Q: What does HSE06 on r²SCAN geometries give for a Zn atom (bonded to 4 O; 3.91 Å from the defect) at interstitial H (charge -1; as H on metal; nearest metals Zn at 1.6 Å, In at 1.9 Å, Zn at 2.6 Å, Ga at 3.0 Å and In at 3.3 Å) in amorphous-phase InGaZnO4 (remark: such values missed their lab check; a learned potential made the glass; usually not the lowest form at this charge; the sign means little, as η is near 1)?
A: The C_Q(⁶⁷Zn) is -18.1 MHz.